Formula, Space group, System, Theory, ⁶⁷Zn electric quadrupole coupling e²qQ/h [MHz], Quadrupolar asymmetry parameter η_Q, Voronoi atomic spin population ρ [electrons], s-orbital spin population in the atom's PAW sphere [electrons], p-orbital spin population in the atom's PAW sphere [electrons], N_d↑ − N_d↓ in the atom's PAW sphere [electrons]
wurtzite ZnO, P63mc, "Ru on Zn's site, charge +3, spin 1/2, about Cs symmetry, nucleus: Zn with 3 O at 1.89 to 1.96 Å, 3.12 Å from the atom with the most spin", HSE06 hybrid DFT, 54.3, 0.22, 0.008, 0.002, 0.003, 0.003